First-principles data

| crystal | symmetry | case | theory | remark | result |
|---|---|---|---|---|---|
| HfAgGa2 | P4/mmm, no. 123 | -1.5% biaxial strain in the (001) plane | revTPSS | - | density of states within about 0.2 eV of the Fermi energy 0.319 states/eV per atom; mean carrier speed at the Fermi energy 7.207 10⁵ m/s |
| CoAgSi2 | Pmn21, no. 31 | on the lattice of CoAgGe2 | PBE | - | average nearest-neighbor distance 2.399 Å; mean distance between the Si site and its first-shell neighbors 2.293 Å |
| K2PtF6 | P-3m1, no. 164 | - | GW (G₀W₀@PBE) | - | computed Eg^dir 6.537 eV |
| PtCu2 | P-3m1 | +1% biaxial strain in the (0001) plane | PBE | without LO-TO splitting | ω_max(Γ) 234 cm-1 |
| Nb3AsP2 | Cm, no. 8 | +1.5% biaxial strain in the (001) plane | LAK | - | density of states within about 0.4 eV of the Fermi energy 0.225 states/eV per atom |
| ZrSnO4 | Cmmm, no. 65 | -3% biaxial strain in the (010) plane, other dimensions held | PBEsol | - | average nearest-neighbor distance 2.022 Å; shortest Sn nearest-neighbour distance 1.996 Å; largest Sn–ligand distance in the first coordination shell 2.057 Å |
| GeSi2N4 | R3m, no. 160 | at 7.5 GPa | LDA | - | lattice constant a 5.506 Å; unit-cell parameter c 13.56 Å; D_calc 5.172 g/cm³; average nearest-neighbor distance 1.820 Å; shortest Ge nearest-neighbour distance 1.824 Å; largest Ge–ligand distance in the first coordination shell 1.945 Å |
| Fe7Ni | Im-3m, no. 229 | -1.5% uniaxial strain along [110] | PBE | - | density of states within about 0.2 eV of the Fermi energy 0.996 states/eV per atom; near-EF spin polarization -22.02 %; highest spin magnetic moment among all atomic sites 2.526 Bohr magnetons; strain energy per atom 1.641 meV atom⁻¹; σ (uniaxial, tension positive) -2.963 GPa |
| Cr2F5 | C2/c | -2.25% uniaxial strain along [010] | rSCAN | - | magnetization M 1.0 μ_B/atom |
| CSi11 | C2 | - | r2SCAN | - | mean C-site bond distance (CN = 4) 1.971 Å |
| Pb2SnTiO6 | P4/mmm, no. 123 | - | MACE-MPA-0+D3(BJ) (machine-learned potential) | without LO-TO splitting | ω_max(Γ) 728 cm-1 |
| Si3GeO8 | Pmmm, no. 47 | +1.5% uniaxial strain along [100], other dimensions held | PBEsol | - | me* 0.40 mₑ |
| Al4P3N | P-43m, no. 215 | - | GW (G₀W₀@PBEsol) | - | computed energy gap 1.4 eV |
| Al4Se3S | P3m1, no. 156 | - | PBE+D3(BJ) | - | lowest optical-branch frequency at the BZ center (negative for an imaginary mode) 23.02 cm-1 |
| CuPt-ordered Ga2PAs | R3m | +2% biaxial strain in the (0001) plane, other dimensions held | GFN1-xTB (tight binding) | without LO-TO splitting | ω_max(Γ) 292 cm-1 |
| Ta2O5 | Pmm2, no. 25 | at 20 GPa | LDA | - | largest O–ligand distance in the first coordination shell 2.115 Å; volume change -7.485 % |
| WMoS2Se2 | P-6m2, no. 187 | +3% biaxial strain in the (0001) plane | GFN1-xTB (tight binding) | doubtful: it relaxed to a cell whose proportions differ from the given one's by over 8% | strain energy per atom 18.81 meV atom⁻¹; average in-plane stress (tensile positive) 5.267 GPa |
| HfZr3O8 | P1, no. 1 | +1.5% uniaxial strain along [001] | PBE | - | V/N 12 A^3/atom |
| Ba2ZrTiO6 | Fm-3m | at 7.5 GPa | PET-MAD-S 1.6 (machine-learned potential) | - | V/N 13 A^3/atom |
| GaAlPSb | Pmm2, no. 25 | - | PBEsol | - | enthalpy of formation -0.2 eV atom⁻¹ |
| CoCu | P-6m2, no. 187 | - | PBEsol | - | density of states within about 0.2 eV of the Fermi energy 1.036 states/eV per atom; mean carrier speed at the Fermi energy 3.087 10⁵ m/s; near-EF spin polarization -65.65 %; highest spin magnetic moment among all atomic sites 1.563 Bohr magnetons |
| Hf4SSe6Te | P3m1, no. 156 | - | rev-vdW-DF2 | - | density of states within about 0.4 eV of the Fermi energy 0.117 states/eV per atom |
| CdZn3S4 | Cm, no. 8 | at 12 GPa | PBE | - | me* 0.19 mₑ |
| KScTi2O6 | Amm2 | - | r2SCAN | - | me* 2.18 mₑ |